ordered W0.5Mo0.5S2, isolated sheet
functional: DFT (PBE)
electron affinity: 3.87 eV

GeSiO4 (space group P21212), (010) surface, 4.7 Å film
functional: MS2
electron affinity: 3.87 eV

α-quartz SiO2 (space group P3221), (0001) surface, 9.2 Å film
functional: HSE06@PBE
electron affinity: 4.28 eV
measured: SiO2 (amorphous): electron affinity 0.9 eV (298 K)

half-Heusler TiPtGe(110) surface, 10.5-Å-thick slab
functional: DFT-LDA
electron affinity: 4.43 eV

c-BN(110) surface, 6.4-Å-thick slab
functional: WC
electron affinity: 4.53 eV
measured: BN (cubic, F-43m): electron affinity -0.3 eV

GaAl2NAs2(100) surface (space group Imm2), 5.7-Å-thick slab
functional: DFT (PBE)
electron affinity: 4.55 eV

GeBi2Te4 (space group R-3m), isolated sheet, 2 ML
functional: vdW-DF-cx
electron affinity: 4.44 eV

3C-SiC(110) surface, H-terminated 12.4 Å slab
functional: DFT (PBE)
electron affinity: 3.25 eV

HfTe5, sheet
functional: r²SCAN+rVV10
remark: doubtful: the k-points may have missed a band edge, or a crossing of bands
electron affinity: 4.41 eV

Na2ClF(110) surface (space group P4/mmm), 5.3-Å-thick slab
functional: DFT (PBEsol)
electron affinity: 1.33 eV

WSeTe (space group P-3m1), isolated sheet, 2 ML
functional: rVV10
electron affinity: 3.46 eV

romarchite (SnO), isolated sheet, 4 ML
functional: PBE+D3(BJ)
electron affinity: 3.93 eV
measured: SnO (P4/nmm): electron affinity 3.8 eV (printed film about 4 nm thick, UPS)